According to PBEsol+D3, C3H20N4O10 [Fmm2] (at 3 GPa) (remark: doubtful) has a hole effective mass (harmonic mean over directions) of 5.284 m0.

At the r2SCAN+D3(BJ) level, C4H6N2Se3 [P2_1/c, no. 14] (remark: doubtful) shows a hole effective mass (harmonic mean over directions) of 3.880 m0.

At the r²SCAN level, scheelite SrWO4 [I41/a] (+3% uniaxial strain along [110], other dimensions held) shows a hole effective mass (harmonic mean over directions) of 2.547 m0, a total energy per atom referenced to zero strain of 4.811 meV/atom and a uniaxial tensile stress (negative in compression) of 3.524 GPa.

At the r2SCAN+D3(BJ) level, C3H5AuClN [P2_1/m, no. 11] shows a hole effective mass (harmonic mean over directions) of 3.358 m0.

Measurements on ZnO (wurtzite, P63mc) find a hole mass of 0.59 m_e. At the HSEsol level, rock salt ZnO (remark: doubtful) shows a hole effective mass (harmonic mean over directions) of 0.744 m0.

According to r²SCAN, VAg3SSe3 [R3m, no. 160] has a hole effective mass (harmonic mean over directions) of 0.668 m0, a Hill shear modulus of 8.42 GPa, a Hill-averaged Young's modulus of 22.47 GPa, a C11 of 31.67 GPa and a C12 of 14.77 GPa.

At the mTASK level, LaAlSiO [P63mc] (at 7.5 GPa) shows a hole effective mass (harmonic mean over directions) of 0.876 m0.

According to LDA, ScCl3 [P2_1/c, no. 14] (at p = 8 GPa) has a hole effective mass (harmonic mean over directions) of 0.852 m0.

According to PBEsol+D3, Cu2ZnGeS4 [Aem2] (remark: doubtful) has a hole effective mass (harmonic mean over directions) of 0.614 m0.

According to TASK, ordered Ga0.625Al0.375Se0.625S0.375 [P3m1, no. 156] (at p = 6 GPa) has a hole effective mass (harmonic mean over directions) of 0.549 m0.

At the PBEsol level, ZnLi2Br2I2 [P1, no. 1] (-1% axial strain in the [010] direction) shows a hole effective mass (harmonic mean over directions) of 0.989 m0, a total energy per atom referenced to zero strain of 0.087 meV/atom and a uniaxial tensile stress (negative in compression) of -0.092 GPa.

According to WC, Ca2CdTe3 [Immm] has a hole effective mass (harmonic mean over directions) of 0.317 m0.

At the LDA (VWN) level, Ac2SiBr2 [P-3m1] (remark: doubtful: the gap is so narrow that the bands may be inverted) shows a hole effective mass (harmonic mean over directions) of 0.464 m0.

According to r2SCAN+D3(BJ), C18H12P4 [P-1] (at 1 GPa) has a hole effective mass (harmonic mean over directions) of 0.815 m0.

At the PBEsol level, beta-cristobalite SiO2 [I-42d, no. 122] (remark: doubtful: two programs disagree under PBEsol) shows a hole effective mass (harmonic mean over directions) of 3.835 m0.

According to r²SCAN, Al2BaB2O7 [Cmcm, no. 63] has a hole effective mass (harmonic mean over directions) of 2.303 m0.